First-principles data

We ran HSE06 ΔSCF on r²SCAN+rVV10 geometries on a surface Al atom (bonded to 3 O, and to N of the adsorbate; 0.1 Å below the adsorbate-free surface's top heavy atom) beside intact adsorbed SiMe3(NMe2) on clean a-Al₂O₃ slab (adsorbate coverage of 0.90 per nm²) (remark: its lab check passed, but had no case like this; one small patch, and a learned potential made the glass; its calibration, in a metal, may not carry over; at best metastable, as a reacted form is lower) and found that its core-level Al 2p3/2 binding energy (from the vacuum level of the adsorbate-free surface, calibrated to one measured line) is 78.98 eV.
We ran r²SCAN+rVV10 on the reaction N-H* + InMe3 → N-InMe2* + CH4 (first ligand exchange) on amorphous Si3N4 with 4.3 NH2 and 4.3 NH per nm² (computational cell spanning 1.16 nm^2) (remark: its edge-sharing tetrahedra may be unusually reactive; one patch of a glass that a learned potential made) and found that its length of the new In-N bond in the product is 2.12 Å.
When Ge_{Al}–Va_{N} in aluminum nitride (AlN) (charge -3, spin 1/2, about Cs symmetry, nucleus: Ge with 3 Al at 2.34 to 2.37 Å, part of the defect and with the most spin) is calculated with PBEsol on HSE06 geometries (remark: the isotropic part lacks core polarization), the isotropic ⁷³Ge hyperfine coupling a is -337 MHz and the axial ⁷³Ge hyperfine coupling b (A∥ = a + 2b) is -14.5 MHz.
We ran r²SCAN with HSE06 band edges on K on Y's site in rhombohedral YOF (R-3m) (in the growth that favours it most, with chemical potentials relative to the elements of -2.36 eV for K and -8.04 eV for Y) (remark: not checked against measurements) and found that its formation energy with Fermi level at valence band top (charge +2) is 2.56 eV, its formation energy with Fermi level at valence band top (charge +1) is 3.17 eV, its formation energy with Fermi level at valence band top (charge 0) is 4.50 eV, its formation energy with Fermi level at valence band top (charge -1) is 5.70 eV, its formation energy with Fermi level at valence band top (charge -2) is 7.28 eV and its formation energy with Fermi level in mid gap is 0.64 eV.
We ran DD-r²SCAN on As_{C}–Hᵢ in carbon (C) (Fd3̄m) (net magnetization 1 μB (q = +1), 0 μB (q = 0), metastable geometry for q = 0) (remark: the pair isn't bound at some charges; such values missed their lab check) and found that its vertical emission energy if radiative (electron capture at charge +1) is 2.38 eV, its vertical photoionization energy (electron release from charge 0) is 2.89 eV, its vertical emission energy if radiative (hole capture at charge 0) is 2.70 eV and its vertical photoionization energy (hole release from charge +1) is 3.21 eV.
We ran LAK on r²SCAN geometries on an O atom (bonded to 4 Ga; 2.27 Å from the defect) at an O vacancy (charge +2; the missing O was bonded to 1 In and 2 Ga; nearest metals Ga at 2.3 Å, Ga at 2.4 Å, In at 2.6 Å, Zn at 2.8 Å and Ga at 3.1 Å) in amorphous InGaZnO_x (In/Ga/Zn molar ratio 2/3/1) (remark: such values missed their lab check; a learned potential made the glass; includes a lasting rearrangement of the glass) and found that its quadrupole coupling C_Q of ¹⁷O is 3.79 MHz.
We ran optB88-vdW//rev-vdW-DF2 on the reaction HCHO* → CH2* + O* on Mo(110) precovered with 10.7 O per nm² (1.12 nm² cell) (remark: the same calculation in rev-vdW-DF2 missed its lab check on clean surfaces' barriers; the layer has a lower arrangement that the search missed; any barrier to entering the layer is left out) and found that its energy of the transition state relative to the gas-phase reactant is -1.08 eV.
We ran r²SCAN ΔSCF on r²SCAN+rVV10 geometries on a C atom (bonded to H, 2 C and Hf) of intact adsorbed HfCp(NMe2)3 on beta-Ga₂O₃ (010) (clean surface) (adsorbate coverage of 0.73 per nm²) (remark: its lab check passed, but had no case like this; the surface is metastable, as it has a lower form; partly dissociated, with a bond stretched by over 18%; a bond of the surface opens) and found that its core-level C 1s binding energy (from the vacuum level of the adsorbate-free surface, calibrated to one measured line) is 289.37 eV.
When an excess Ru atom in non-crystalline GeO₂ (charge q = +3, E_F − E_VBM = E_g/2, mean of the per-cell minimum-energy sites) is calculated with DFT-r2SCAN (remark: not checked against measurements; a learned potential made the glass), the solution energy (against bulk Ru) is 3.90 eV and the solution energy (against a free Ru atom) is -2.37 eV.
When Ir(CH₂CHCH₂)₃* → Ir(CH₂CHCH₂)₂(CH₂CHCH)* + H* on Ir(100) is calculated with harmonic transition-state theory on rev-vdW-DF2 (remark: this method missed its lab check on barriers), the log10 of the forward rate constant in s⁻¹ (200 °C) is 9.1, the log10 of the forward rate constant in s⁻¹ (300 °C) is 9.9, the log10 of the forward rate constant in s⁻¹ (400 °C) is 10.5, the log10 of the backward rate constant in s⁻¹ (300 °C, per site at unit coverages) is -23.9 and the log10 of the reaction probability per collision from the gas (300 °C) is 0.0.
When N on O's site next to P on Si's site in ZrSiO4 (I41/amd) (charge 0, atom: P with 1 N at 1.56 Å and 3 O at 1.57 Å, part of the defect) is calculated with r²SCAN ΔSCF (remark: such values missed their lab check, which had only other elements), the core-level P 2p binding-energy shift (relative to P on Si's site at charge +1) is -1.39 eV, the initial-state part of the P 2p shift (relative to P on Si's site at charge +1) is -1.13 eV and the final-state (screening) part of the P 2p shift (relative to P on Si's site at charge +1) is -0.26 eV.
When the point defect Co_{In} in bixbyite indium oxide (Ia3̄) (at the In site with 6 O neighbors (average distance 2.18 Å), spin moment 3 μB in the +1 charge state and 4 μB in the 0 charge state, with the +1 charge state in a metastable structure) is calculated with DD-r²SCAN, the transition level above valence band (+1/0) is 0.75 eV and the transition level below conduction band (+1/0) is 2.77 eV.
When the point defect Rh_{Hf} in monoclinic hafnium oxide (charge state 0, total spin 1/2, approximate point group C1) is calculated with PBEsol on HSE06 geometries, the net spin on all the Hf atoms is 0.02 electrons, the net spin on all the O atoms is 0.35 electrons and the net spin on all the Rh atoms is 0.63 electrons.
When the reaction Ru(Cp)* + H* → Ru* + CpH* on Al/Ru-terminated RuAl(110) is calculated with r²SCAN+rVV10//rev-vdW-DF2 (remark: the same calculation in rev-vdW-DF2 missed its lab check; only an estimate, as no saddle converged; the slab's lower magnetic state isn't used), the activation barrier from the separately adsorbed reactants is 2.51 eV.
When Mg_{Zn}–W_{In} in IGZO (InGaZnO₄) (P2/m) (Ga and Zn ordered in rows, charge +2, spin 1/2, on the In site with 6 O at a mean 2.19 Å, about C1 symmetry, nucleus: Zn with 4 O at 1.96 to 2.06 Å, 3.57 Å from the atom with the most spin) is calculated with DFT-HSE06 (remark: sensitive to the k-mesh; the isotropic part lacks core polarization), the isotropic ⁶⁷Zn hyperfine coupling a is 4.24 MHz and the axial ⁶⁷Zn hyperfine coupling b (A∥ = a + 2b) is 0.28 MHz.
When an O atom (bonded to 3 Ga; 2.43 Å from the defect) at an O vacancy with one H 3.2 Å away (charge -1; as H on metal; the missing O was bonded to 3 Ga; the metals nearest to the vacant site are Ga at 1.6 Å, In at 1.8 Å, Ga at 2.1 Å, Ga at 3.1 Å and Ga at 3.4 Å) in non-crystalline In-Ga oxide of metal composition In:Ga = 1:5 is calculated with DFT-r2SCAN (remark: not checked against measurements; a learned potential made the glass; metals trap two of the electrons, and in HSE06 such forms are almost never as stable as charge +1; without the cell's charged background, about 0.2 eV higher per unit of positive charge; with the core hole its sign may differ), the initial-state O 1s binding-energy shift (relative to its element's mean in the defect-free film) is 1.20 eV and the initial-state O 1s binding-energy shift (relative to the same atom without the defect) is 0.45 eV.
We ran DFT-r2SCAN on a suspended (101)-oriented film, 1.76 nm in thickness, of ditantalum silicide (Ta₂Si) (I4/mcm) ([11̄1̄] transport at 300 K, 27 atomic layers, two Ta-terminated surfaces with an as-cut outer Ta–Si interlayer distance of 0.34 Å) (remark: not checked against measurements) and found that its ballistic conductance per width is 5.93 G₀/nm, its ballistic conductance per cross-sectional area is 0.261 ×10¹⁵ S/m², its ratio to the bulk's ballistic conductance per area is 0.571 and its ratio to the bulk's conductivity (at the same constant relaxation time) is 0.253.
When an ordered monolayer of the sulfonic acid C10H5F17O3S (R-SO3H → RSO3* + H*, R = 1H,1H,2H,2H-perfluorodecyl, H* on a surface anion) on rutile SnO₂, clean (110) surface (surface density 3.11 molecules per nm², 2 in each cell) is calculated with BEEF-vdW on rev-vdW-DF2 geometries (remark: this kind of calculation missed its lab check; sensitive to the slab's thickness; such changes were mostly too negative), the change in work function on coating (the step in the vacuum level, with no band bending) is 0.18 eV.
When an O vacancy near the interface of SiO2 on Si3N4 (model 2) (at a depth of 5.4 Å in amorphous SiO₂ from interface 1, 2-fold coordinated by Si) is calculated with DFT-HSE06 (remark: one site in one model; a metastable level; the carrier is trapped on other atoms nearby; its rebonding leaves an atom further out short of a bond; this method missed its lab check), the mass-weighted displacement ΔQ between the charge states (+2/+1) is 3.7 amu^½ Å.
We ran DFT-PBEsol on the band of the Hf-O stretch of O bonded to Hf and three La (mixed with the skeletal bend at La bonded to eight O; one mode per cell) at the reacting site after the step O-HfCl3* + H2O → O-HfCl2(OH)* + HCl (earlier: HfCl4 binds at O-H and loses Cl as HCl) on hydroxylated hexagonal La₂O₃(0001) with 10.0 × 10¹⁴ OH per cm² (slab model with a cell area of 1.2 nm²) (remark: one of several forms of this termination; the product may have lower forms) and found that its mean length of the stretching bonds is 1.969 Å.
When an O atom (bonded to 1 H at 1.00 Å and 2 In at 2.13 to 2.23 Å; bonded to the added H; 2.2 Å into the amorphous In3GaZn2O8 from the interface) at C on O's site with added H (charge +5; 0.7 Å into the amorphous In3GaZn2O8 from the interface) in a stack of a-Al₂O₃ on a-In₃GaZn₂O₈ is calculated with r²SCAN ΔSCF on HSE06 geometries (remark: atoms' shifts narrowly missed their lab check; one small model of the interface; includes a wider rearrangement of the stack; an unsure alignment; atoms move off their sites), the core-level O 1s binding-energy shift (relative to the same atom without the defect) is 0.94 eV.
When Al_{Si}–Ge_{Si} in α-quartz silica (total magnetization (μB): 1 for q = 0, 0 for q = -1) is calculated with HISS (remark: such values missed their lab check), the relaxation energy (charge 0, from the geometry of charge -1) is 1.27 eV, the Huang Rhys factor (charge 0, from the geometry of charge -1) is 28, the effective phonon energy (charge 0, along the 0/-1 configuration coordinate) is 38 meV, the relaxation energy (charge -1, from the geometry of charge 0) is 1.68 eV, the Huang Rhys factor (charge -1, from the geometry of charge 0) is 31 and the effective phonon energy (charge -1, along the 0/-1 configuration coordinate) is 48 meV.
When Au_{Si}–Sn_{Si} in silicon (Si) (charge +1, spin 1, about C3v symmetry, nucleus: Si with 4 Si at 2.34 to 2.36 Å, 3.91 Å from the atom with the most spin, mean of 6 alike) is calculated with r²SCAN on HSE06 geometries (remark: the ground state is unsure; the isotropic part lacks core polarization), the isotropic ²⁹Si hyperfine coupling a is -5.47 MHz and the axial ²⁹Si hyperfine coupling b (A∥ = a + 2b) is -1.96 MHz.
When an O atom (bonded to 1 In and 3 Ga; to 1 In and 2 Ga without the defect; 3.71 Å from the defect) at an O vacancy holding one H (charge -1; as H on metal; the missing O was bonded to 3 In and 1 Ga; nearest metals Ga at 1.9 Å, In at 2.4 Å, In at 2.6 Å, In at 2.7 Å and In at 3.1 Å) in non-crystalline In-Ga oxide of metal composition In:Ga = 1:1 is calculated with HSE06 on r²SCAN geometries (remark: such values missed their lab check; a learned potential made the glass; it may ionize in a larger cell; metals trap two of the electrons, and in HSE06 such forms are almost never as stable as charge +1; includes a lasting rearrangement of the glass), the quadrupole coupling C_Q of ¹⁷O is 5.35 MHz.